[r2SCAN+rVV10//rev-vdW-DF2] CH2NH2* fragmentation step giving CH2* + NH2* on an Ru(0001) slab (remark: the same calculation in rev-vdW-DF2 missed its lab check): forward barrier Ea,fwd, referenced to the adsorbed reactant = 1.17 eV
[r2SCAN+rVV10//rev-vdW-DF2] reaction Mo(CH2CHCH2)Cp(CO)2* → Mo(CH2CHCH2)(CO)2* + (Cp)* on Mo(110) precovered with 1.7 CH2CHCH2 per nm², supercell area of 1.75 nm² (remark: the same calculation in rev-vdW-DF2 missed its lab check on clean surfaces' barriers; an adsorbed state may be short-lived; a lower path may have been missed; only an estimate, as no saddle converged; DFT didn't follow the whole path): forward barrier Ea,fwd, referenced to the adsorbed reactant = 3.09 eV